Calculated properties

| crystal | symmetry | case | theory | remark | result | observed |
|---|---|---|---|---|---|---|
| rhombohedral BaLa₂Ru | R3m | - | DFT (r2SCAN) | - | volume per atom 39.1 Å³ per atom | - |
| rhombohedral Bi2Te3 | R-3m | -1.5% uniaxial strain along [11-20] | rVV10 | - | strain energy 1.145 meV/atom; uniaxial stress (tension positive) -0.678 GPa | - |
| scheelite-type calcium molybdenum oxide | I4₁/a | - | DFT (PBEsol) | - | unit-cell edge length a 5.210 Å; lattice constant c 11.31 Å; ρ 4.329 g/cc; mean nearest-neighbour (NN) spacing 1.887 Å; average bond length from Ca to its 8 closest atoms 2.439 Å | a = 5.24, c = 11.46 Å (H0_4), density = 4.34 g/cm³ (powellite) |
| orthorhombic perovskite lanthanum scandium oxide | - | -0.8% biaxial strain in the (001) plane | DFT (PBEsol) | without LO-TO splitting | maximum zone-center phonon frequency (no LO-TO splitting) 671 cm⁻¹ | - |
| cubic TiCoBi | F4̄3m | - | DFT (LDA) | - | elastic constant C44 48.91 GPa; νH 0.318; longitudinal wave speed cL in a polycrystal 4.747 km s⁻¹; polycrystalline transverse sound velocity 2.452 km s⁻¹; Debye characteristic temperature from elastic data 317.3 K | - |
| tetragonal ordered Cd₀.₅Zn₀.₅PbAs₂ | I4̄ | - | DFT (PBEsol) | - | lowest optical-branch frequency at the BZ center (negative for an imaginary mode) 39.94 cm⁻¹ | - |
| KTlSeS | Ima2 | +2.25% uniaxial strain along [010], other dimensions held | HISS+SOC | - | calculated E_gap 2.39 eV | - |
| fluorite-type tin(IV) oxide | Fm3̄m | - | SCAN+rVV10 | - | calculated minimum direct energy gap 2.196 eV | SnO2 (rutile, P42/mnm): band gap = 3.7 eV (0 K) |
| orthorhombic indium orthovanadate | Pnc2 | - | r2SCAN+D3(BJ)+SOC | - | calculated E_gap 2.57 eV | - |
| tetragonal YCu₂GeAs | I4mm | - | DFT (PBEsol) | - | volume per atom 16.6 Å³ per atom | - |
| ZnInGaTe2Se2 | C2 | - | rSCAN | - | harmonic mean of the directional hole effective masses 0.243 m_0 | - |
| monoclinic ordered ZnS₀.₅Se₀.₂₅Te₀.₂₅ | Pm | +1.6% uniaxial strain along [100] | DFT (r2SCAN) | - | lowest optical-branch frequency at the BZ center (negative for an imaginary mode) 50.97 cm⁻¹; average high-frequency dielectric constant 6.270; n_avg (long-wavelength limit, mean over directions) 2.504 | - |
| hexagonal Sc₄GaC₂Sb | P6̄m2 | on the lattice of Sc4SnC2Sb | hybrid DFT (HSE06) | - | calculated E_gap 0.00 eV | - |
| rhombohedral Y₆BiO₁₂ | R3̄ | -4.5% biaxial strain in the (11-20) plane, other dimensions held | MACE-MPA-0 (machine-learned potential) | - | lowest optical-branch frequency at the BZ center (negative for an imaginary mode) 122.3 cm⁻¹ | - |
| zinc-blende Si₀.₅Ge₀.₅ | - | +2.25% uniaxial strain along [110] | mBEEF | - | volume per atom 21.3 Å³ per atom | - |
| monoclinic MgCdHgTe₃ | Cm | - | r2SCAN-L | doubtful: it includes the strain energy of another functional's geometry | enthalpy of formation -0.55 eV per atom | - |
| tetragonal ScRuCo₂C | P4/mmm | -1% biaxial strain in the (001) plane | PET-OMat-S (machine-learned potential) | - | volume per atom 11.8 Å³ per atom | - |
| Heusler ZrPd₂Al | - | - | DFT (r2SCAN) | - | lowest optical-branch frequency at the BZ center (negative for an imaginary mode) 67.66 cm⁻¹ | - |
| chi-WCo₃ | - | - | hybrid DFT (HSE06) | - | calculated E_gap 0.00 eV | - |
| monoclinic SnPb₅S₂Te₄ | Cm | - | DFT (r2SCAN) | - | average of the 6 shortest interatomic distances from the Pb site 3.209 Å | - |
| orthorhombic VIn₃O₄Cl₄ | Fmm2 | - | r2SCAN+D3(BJ)-ATM | - | enthalpy of formation -1.82 eV per atom | - |
| rhombohedral sodium metagallate | R3m | - | hybrid DFT (HSE06) | - | calculated E_gap 4.86 eV | - |
| SrMgSe2 | R3m | - | DFT (LDA) | - | enthalpy of formation -1.69 eV per atom | - |
| orthorhombic Cs₂TiSe₃ | Cmcm | -1% biaxial strain in the (010) plane | LAK | - | calculated minimum direct energy gap 1.319 eV | - |
| In2AlGaAs2Sb2 | Pm | -3% biaxial strain in the (001) plane | DFT (PBEsol) | - | lowest optical-branch frequency at the BZ center (negative for an imaginary mode) 36.44 cm⁻¹ | - |
| NbNiCo4 | F-43m | on the lattice of NbIrCo4 | DFT (r2SCAN) | - | net magnetization 1.07 μ_B/atom | - |
| triclinic CaAlGa₃O₇ | P1 | - | DFT (PBEsol) | - | average high-frequency dielectric constant 3.265; n_avg (long-wavelength limit, mean over directions) 1.807 | - |
| monoclinic AlB₃SbAs₃ | Cm | - | DFT (PBEsol) | doubtful: the gap is so narrow that the bands may be inverted | average electron effective mass 0.32 m_0 | - |
| tetragonal LaRh₂B₂C | I4/mmm | - | hybrid DFT (HSE06) | - | volume per atom 12.8 Å³ per atom | - |
| orthorhombic Ca₂Pt₃Au₃Al₄ | Cmmm | - | PET-OMAD-S (machine-learned potential) | - | bulk modulus B0 120 GPa | - |
| monoclinic ordered In₀.₂₅Ga₀.₅Al₀.₂₅Sb₀.₅As₀.₅ | Cm | - | PBE0+SOC | without LO-TO splitting | maximum zone-center phonon frequency (no LO-TO splitting) 341 cm⁻¹ | - |
| tetragonal PdCu₂Ag | P4/mmm | - | DFT (PBEsol) | - | enthalpy of formation -0.04 eV per atom | - |